DFT results

formula & symmetry & case & functional & remark & surface energy [J/m²] \\
\hline
Pb7S5Se2(110) surface & P-1 & 8.2 Å thin film & DFT (PBEsol) & - & 0.44 \\
PdNi2(100) surface & Immm & 3.9 Å thin film & DFT (PBEsol) & - & 2.28 \\
dihafnium silicide(10-10) surface & P-62m & 18.8 Å thin film & HSE06 hybrid DFT & doubtful: it includes the strain energy of another functional's geometry & 2.31 \\
copper niobate(100) surface & P-1 & 10.9 Å thin film & r2SCAN meta-GGA & not the ground state & 0.81 \\
NiCu4 & I4/mmm & (101) surface, 5.0 Å film & vdW-DF-cx & doubtful: it includes the strain energy of another functional's geometry & 2.56 \\
Zr3Fe2Au(101) surface & P4/mmm & 5.9 Å thin film & r2SCAN meta-GGA & doubtful: it includes the strain energy of another functional's geometry & 1.91 \\
FePd2Ni5(100) surface & I4/mmm & 9.1 Å thin film & r2SCAN meta-GGA & - & 2.14 \\
ordered Rb0.5Li0.5Br(100) surface & Immm & 6.4 Å thin film & r2SCAN meta-GGA & - & 0.27 \\